{"compound": "hydroxylated (101) face of α-cristobalite (SiO2) bearing 4.9 Q³ silanols per nm²", "system": "etch step (*NH)(*O)2SiF + H2O(g) → (*NH)(*O)SiF(OH) + *OH (H2O breaking the Si-O back bond; NH in place of one of the site's O neighbours), 1.63 nm² cell", "method": "rev-vdW-DF2//r2SCAN+rVV10", "remark": "not checked against measurements", "adsorption energy E_ads before reaction (negative = exothermic) [eV]": -0.64, "energy of the product state with respect to the non-interacting reactants [eV]": -0.02, "energy change on forming the product from the separated reactants at the most favourable site identified [eV]": -0.11}
{"compound": "aqueous cleavage of the Ti-N bond of Ti(OH)3-NHTi(OH)3 (a cluster model of the oxidised surface of a nitride of Ti) by oxalic acid", "system": "3 further explicit waters, etchant at 1 mol/L, a path on which the metal first binds the new group", "method": "B3LYP-D4/C-PCM", "remark": "this method missed its lab check; rough, as its top isn't a saddle; the metal has fewer neighbors than in many solids, so may react far more easily than its film; the metal may hold too few waters; ωB97M-V's barriers on metals are below measured ones; forms with a further bridge, which can be much lower, were left out", "free-energy increase ΔG at 25 °C between the two states identified by ωB97M-V as setting the barrier [kJ/mol]": 47.8}
{"compound": "C diffusion toward the bulk at the Si-terminated CoSi2(111) surface", "system": "2.0 C atoms/nm², from its most stable site on the surface to that up to 2.58 Å deep", "method": "BEEF-vdW on rescaled rev-vdW-DF2 geometries", "remark": "not checked against measurements; the thin clean slab is slightly more stable with its upper planes slid", "overall energy barrier without zero-point correction [eV]": 0.08}
{"compound": "InGaZnO4 quenched into the amorphous state at 270 K ps⁻¹", "system": "O atom (bonded to 2 In, 1 Ga and 1 Zn at 1.96 to 2.23 Å), defect-free, quenched sample 7", "method": "r2SCAN with semicore states", "remark": "such values missed their lab check; a learned potential made the glass", "¹⁷O quadrupole coupling constant (C_Q) [MHz]": -4.12}
{"compound": "acetylacetonate (acac) adlayer on Co/Si-terminated CoSi(100)", "system": "1.56 nm² cell, acac: acetylacetonate", "method": "rev-vdW-DF2", "work function of the adsorbate-covered surface at 5.1 per nm² [eV]": 4.99, "average net Bader charge on each adsorbate at 5.1 nm^-2 [e]": -0.88}
{"compound": "amorphous Al2O3 surface bearing 7.2 OH groups per nm²", "system": "reaction [C3H7O]* + MoO2Cl2 → Cl* + [C3H7O]MoO2Cl at a full inhibitor layer of isopropanol (bound by iPrOH + OH* → C3H7O* + H2O; 3.6 per nm²), 1.11 nm² cell, gas at 10 Pa", "method": "transition-state theory on r2SCAN+rVV10", "remark": "not checked against measurements; from a constrained structure, not a true saddle; one patch of a glass that a learned potential made; the constraint may raise the top; the slab has a lower form; the true top may be higher; with estimated vibrations", "log10 of the site-normalised net rate (s⁻¹) at 250 °C, parallel reactions not considered": -1.1, "log10 of the site-normalised net rate (s⁻¹) at 400 °C, parallel reactions not considered": -1.2, "log10 of the site-normalised net rate (s⁻¹) at 550 °C, parallel reactions not considered": -1.2}
{"compound": "amorphous Ga-Zn-O with Ga:Zn = 2:1", "system": "Zn atom (neighbours O at 2.07, 2.07, 2.09, 2.11 and 2.22 Å; nearest metal Zn at 2.95 Å; 4.59 Å from the defect) at an O vacancy (charge +1; the missing O was bonded to 3 Ga; nearest metals Ga at 1.9 Å, Ga at 2.1 Å, Ga at 2.4 Å, Ga at 2.8 Å and Zn at 3.1 Å)", "method": "r2SCAN", "remark": "not checked against measurements; a learned potential made the glass; the isotropic part lacks core polarization; this form is never the stable one in HSE06", "isotropic ⁶⁷Zn hyperfine coupling constant [MHz]": 16.8, "⁶⁷Zn hyperfine principal value (smallest in magnitude) [MHz]": 16.1, "⁶⁷Zn hyperfine principal value (intermediate in magnitude) [MHz]": 16.3, "⁶⁷Zn hyperfine tensor eigenvalue of greatest magnitude [MHz]": 18.0}
{"compound": "molybdenum", "space_group": "Im-3m, No. 229", "system": "interstitial He diffusion", "method": "PBEsol on rescaled r2SCAN geometries", "remark": "not checked against measurements", "migration barrier for 3D diffusion without ZPE correction [eV]": 0.07, "3D diffusion barrier with r2SCAN zero-point correction [eV]": 0.06}
{"compound": "adlayer of dmbd on Ru(10-15)", "system": "1.35 nm² cell, dmbd: 2,3-dimethylbutadiene", "method": "optB88-vdW//rev-vdW-DF2", "remark": "not checked against measurements", "integral adsorption energy per adsorbate at 0.7 nm⁻² (negative if bound) [eV]": -3.10, "integral adsorption energy per adsorbate at 1.5 nm⁻² (negative if bound) [eV]": -2.98, "integral adsorption energy per adsorbate at 2.2 nm⁻² (negative if bound) [eV]": -2.50, "integral adsorption energy per adsorbate at 3.0 nm⁻² (negative if bound) [eV]": -2.22}
{"compound": "appearance of Ag⁺ from gas-phase AgI under electron impact (co-products: I + 2 e⁻)", "method": "B2GP-PLYP-D3(BJ)//ωB97X-D3(BJ)", "remark": "not checked against measurements; includes a large, rough spin-orbit shift", "reaction threshold energy from thermochemistry at 0 K [eV]": 9.93}
{"compound": "2×1-reconstructed clean Si(001) surface at +3.0% biaxial in-plane strain", "system": "reaction Ge2H6(g) → GeH3* + GeH3* (dissociative adsorption; the two halves go to facing atoms of two dimer rows) at whichever two nearby dimer atoms give the lowest path (bare Si and bare Si), 2.51 nm² cell", "method": "r2SCAN+rVV10", "remark": "the path was followed in a higher electronic state", "zero-point energy correction to the reaction energy from the separated reactants to the product [eV]": 0.04}
{"compound": "clean Cu(111)", "system": "reaction RuO4 → RuO3* + O* at a full inhibitor layer of pivalic acid (bound by tBuCOOH → C5H9O2* + ½ H2; 3.4 per nm²), less one molecule per cell,, 1.48 nm² cell", "method": "optB88-vdW//r2SCAN+rVV10", "remark": "not checked against measurements; the inhibitors move aside, over an unknown barrier", "apparent activation energy relative to the separated reactants [eV]": -2.30, "Ea from the adsorbed state [eV]": 0.90, "shift of the transition-state energy by the inhibitor, inhibited less uninhibited surface, each at its best site [eV]": -0.40, "energy of the adsorbed products relative to the separated reactants [eV]": -2.47}
{"compound": "polar Pca2₁ phase of HfO2 doped with N on 3.12% of anion sites and compensated by vacancies on 1.56% of O sites", "system": "stress-free, Hf32O61N2 cell", "method": "r2SCAN+rVV10", "remark": "not checked against measurements", "tr(ε∞)/3": 4.80}
{"compound": "amorphous In-Ga-Zn oxide (In:Ga:Zn = 1:1:2)", "system": "In atom (bonded to 4 O and 1 H; to 5 O without the defect; 2.30 Å from the defect) at an O vacancy holding one H (charge +1; as H on metal; the missing O was bonded to 2 In and 2 Zn; nearest metals Zn at 1.8 Å, In at 2.1 Å, In at 2.3 Å, Zn at 2.5 Å and In at 3.1 Å)", "method": "r2SCAN", "remark": "not checked against measurements; a learned potential made the glass; without the cell's charged background, about 0.2 eV higher per unit of positive charge; with the core hole its sign may differ", "In 1s binding energy shift in the initial-state approximation, relative to the In mean in the pristine film [eV]": 0.98, "In 1s BE shift (initial state only, same atom, defective minus pristine) [eV]": 0.50}
{"compound": "antipolar orthorhombic (Pbca) ZrO2 with La on 12.5% of the cation sites and compensating vacancies on 3.12% of the O sites, with the dopants filling adjacent cation planes in turn, normal to the polar phase's a axis", "system": "stress-free, Zr28La4O62 cell", "method": "r2SCAN+rVV10", "effective coordination number (ECN) of La": 7.0, "average bond length lav of La [angstrom]": 2.439, "effective coordination number (ECN) of Zr": 6.5, "average bond length lav of Zr [angstrom]": 2.141, "effective coordination number (ECN) of O": 3.2, "average bond length lav of O [angstrom]": 2.153}
{"compound": "elemental silver", "space_group": "Fm-3m, No. 225", "system": "substitutional V on the Ag site at the (111) intrinsic stacking fault", "method": "PBEsol on r2SCAN geometries", "remark": "not checked against measurements", "ΔE_seg (site adjacent to the fault plane, nearest position, negative = segregation favored) [eV]": 0.032, "segregation energy at the lowest-energy site near the fault (negative = bound) [eV]": 0.002}